DFT results

- aqueous half-reaction [MoF3(OH)(H2O)2] + e⁻ ⇌ [MoF3(OH)(H2O)2]⁻: LC-ωPBE-D3(BJ)/SMD//B3LYP-D4 with no outer waters and a literature proton hydration energy (remark: the same calculation in ωB97M-V/SMD missed its lab check; the method's mean absolute error on like measurements is 0.44 V) E° vs SHE -0.59 V
- otherwise H-covered Si(110), band of the bend of SiH bonded to three Si (4 modes per cell) at the reacting site before the step SiH2Cl2(g) → SiH2Cl* + Cl* (at two bonded surface atoms (bare Si and bare Si)), 1.3 nm² cell: DFT (PBEsol) (remark: not checked against measurements; rough, from few k-points) sum of the two in-plane components of the infrared intensity per cell 1100 km/mol
- wurtzite-type GaN with yttrium substituted on 8.33% of the cation sites, (0001) epitaxial film, +2% biaxial strain, alloy modeled by one Ga44Y4N48 SQS: r2SCAN+rVV10 average Bader charge per Ga atom 1.65 e, average Bader charge per Y atom 2.02 e, average Bader charge per N atom -1.68 e
- HCOOH* on Cl-precovered Mo(110), 5.3 Cl nm⁻², surface cell area 1.12 nm²: RPBE//rev-vdW-DF2 (remark: the same calculation in rev-vdW-DF2 missed its lab check on clean surfaces; the layer rearranges into a higher form than its reference, and a lower one may exist) adsorption energy, with more negative values meaning stronger binding 0.10 eV, change in adsorption energy relative to the clean surface (positive = weaker binding) 0.77 eV